Computed values

crystal; space group; system; theory; remark; isotropic HFCC of ²⁹Si [MHz]; ²⁹Si dipolar hyperfine coupling T (A∥ = a_iso + 2T) [MHz]
zircon (ZrSiO4); -; Al-Y pair (AlSi–YZr), charge -1, spin 1/2, about Cs symmetry, nucleus: Si with 4 O at 1.62 to 1.63 Å, 3.51 Å from the atom with the most spin, mean of 2 alike; hybrid DFT (HSE06); the isotropic part lacks core polarization; 1.28; -0.33
diamond cubic Si; Fd-3m, #227; Au-In pair (AuSi–InSi), charge -1, spin 1/2, about Cs symmetry, nucleus: Si with 3 Si at 2.32 to 2.35 Å and 1 Au at 2.35 Å, 4.13 Å from the atom with the most spin; DD-PBE0 on HSE06 geometries; "rough, as it's sensitive to the k-mesh; the isotropic part lacks core polarization"; 18.9; 0.86
4H-SiC; -; As-Be pair (AsSi–BeSi), 4H polytype, charge 0, spin 1/2, on the hexagonal site of Si and the quasi-cubic site of Si, about C1 symmetry, nucleus: Si with 4 C at 1.86 to 1.90 Å, 1.86 Å from the atom with the most spin, the highest in isotropic coupling's size of 3 such; PBEsol on HSE06 geometries; the isotropic part lacks core polarization; 18.4; -0.96